First-principles data

Q: What does GFN1-xTB (tight binding) give for Ge9C (R3m) (+1.6% uniaxial strain along [0001], other dimensions held)?
A: The D(E) averaged from about 0.2 eV below to about 0.2 eV above E<sub>F</sub> is 0.123 states/eV per atom, the E<sub>strain</sub> is 2.458 meV per atom and the σ<sub>uniaxial</sub> (tensile > 0) is 2.231 GPa.

Task: estimate the LAK result for CaZnCuGe<sub>2</sub> (I-4m2, No. 119).
Answer: mean atomic volume 18.7 Å3/atom

Task: estimate the HSE06 result for half-Heusler ZrNiGe (biaxial ε<sub>∥</sub> = +3%, (001) plane).
Answer: mean atomic volume 17.3 Å3/atom

Task: estimate the TASK result for ordered Pb<sub>2</sub>Hg<sub>0.5</sub>Zn<sub>0.5</sub>Te<sub>3</sub> (P3m1, No. 156).
Answer: average electron effective mass 0.17 mₑ